BiAs2Te3 (space group P-3m1), +2.4% shear strain between [1-100] and [0001]
functional: rev-vdW-DF2
calculated bandgap: 0.00 eV